Crystal & Space group & System & Theory & Remark & Result \\
\hline
cubic Pt & No. 225 & B–vacancy complex, B next to 5 Pt & DFT-r2SCAN & run without spin, though r2SCAN would give the crystal moments & B LVM energy (lowest of 3 modes, fixed host) 42 meV; B vibrational energy ħω (middle of three modes, frozen host lattice) 82 meV; highest vibrational mode energy ħω of B (host atoms fixed) 82 meV \\
gas-phase ion-pair formation e⁻ + Mo(MeCp)2 → Mo(MeCp)⁺ + MeCp⁻ + e⁻ & - & - & B2GP-PLYP-D3(BJ)//ωB97X-D3(BJ) & not checked against measurements & E_th (thermochemical, 0 K) 9.54 eV \\
gas-phase reaction Ti(C5Me5)(NEt2)3 → Ti(C5Me5)(NEt2)2 + NEt2 & - & - & a collision-limit estimate on PBE0-D3(BJ) & not checked against measurements & upper-bound log10 k(p→∞) at 200 °C, with k in s⁻¹ -1.9; upper-bound log10 k(p→∞) at 300 °C, with k in s⁻¹ 2.2; upper-bound log10 k(p→∞) at 400 °C, with k in s⁻¹ 5.1 \\
a free-standing (101) film of 5 cation layers cut from tetragonal (P42/nmc) Hf0.5Zr0.5O2 & - & indexed on a 3.6 × 3.6 × 5.2 Å cell, Hf and Zr in alternate planes, with 2 H2O taken up on each face per 45 Å² cell & one-shot HSE06 on r2SCAN+rVV10 orbitals and geometries & not checked against measurements; it may have no barrier to the lower form; sensitive to the arrangement of H; only metastable; the k-mesh can miss a band edge & electron affinity χ referenced to the bulk CBM on the side with the higher vacuum level 1.96 eV; electron affinity (EA) based on the bulk conduction band edge, on the side where the vacuum level is lower 1.54 eV \\
H_i defect in amorphous In-Ga-Zn oxide, cation ratio In:Ga:Zn = 2:1:2 & - & mean over samples & DFT-r2SCAN & a learned potential made the glass; the activation energy is too high, to judge by measurements & effective long-range hopping barrier with the deepest site as energy zero, charge +1 1.31 eV \\
clean (100) surface of TiN & - & surface Ti atom (bonded to 5 N, and to O of the adsorbate; level with the adsorbate-free surface's top heavy atom; one of 2 alike) beside reacted EtCOOH (split into C3H5O2 (on Ti) and H (on Ti)), coverage 0.86 per nm² & r2SCAN ΔSCF on r2SCAN+rVV10 geometries & its lab check passed, but had no case like this; other products may be lower & Ti 2p3/2 binding energy shift relative to the substrate peak 0.41 eV; initial-state contribution to the Ti 2p3/2 core-level shift relative to the substrate peak 0.49 eV; final-state term of ΔE_B(Ti 2p3/2) relative to the substrate peak -0.08 eV \\
SiClI₃(ads) → SiI₃(ads) + Cl(ads) on Si-terminated tetragonal WSi₂(112) & - & - & rev-vdW-DF2 & this method missed its lab check & transition-state energy relative to the gas-phase reactant -0.83 eV \\
defect complex of an oxygen vacancy and an added hydrogen atom near the a-SiO₂/a-InGaZnO₄ heterointerface (model 2) & - & 0.5 Å into the amorphous SiO2 from interface 2 & TASK & one site in one model; the passivant doesn't stay bonded at the defect; its depth differs with its charge; the same calculation in HSE06 missed its lab check & (+3/+1) charge transition level above the VBM of amorphous InGaZnO₄ 1.30 eV \\